DFT results

formula  system  method  remark  result
diffusion of the pair of substitutional S and a vacancy on Al sites along the Σ5 (310)[001] symmetric tilt grain boundary in CsCl-type RuAl  -  RPBE  not checked against measurements; a lower path may exist  migration barrier (along [001]) 1.71 eV
the aqueous oxidation of the Ge-Si bond of Ge(SiH3)F2-SiH3 (a cluster model of SiGe) by HO2⁻  3 further explicit waters, etchant at 1 mol/L, multistep oxidation  r²SCAN-D4/SMD//B3LYP-D4  this method missed its lab check; the change with temperature is unreliable; rough, as its top isn't a saddle; ωB97M-V's barriers for Ge and SiGe are far above those from measured etch rates  log10 of the Eyring rate per bond in s⁻¹ (80 °C, 1 mol/L of etchant) 4.6